Computed values

CoCu2 (space group I4/mmm), (110) surface, 6.9 Å film | revPBE | work function Φ 4.2 eV
AuGa (100) surface (space group Pnma, no. 62), 12.4 Å film | DFT (LDA) | work function Φ 4.7 eV
fluorite-type lanthanum dihydride (311) surface, 10.1 Å film | r2SCAN+D4 | work function Φ 2.3 eV
NaTl-type LiZn (111) surface, 17.8 Å film | DFT-PBE | work function Φ 2.8 eV
RuPdNiSi$_6$ (100) surface (space group I4mm, no. 107), 5.9 Å film | DFT-PBE | work function Φ 4.7 eV
ordered TiSi$_{0.5}$Ge$_{0.5}$ (010) surface (space group P2$_1$/m, no. 11), 5.4 Å film | DFT-PBEsol | work function Φ 4.1 eV
MoCo$_2$B$_4$ (001) surface (space group Immm, no. 71), 6.2 Å film | DFT-PBEsol | work function Φ 5.2 eV
D0a Cu$_3$Al (100) surface, 6.3 Å film | DFT (r2SCAN) | work function Φ 4.8 eV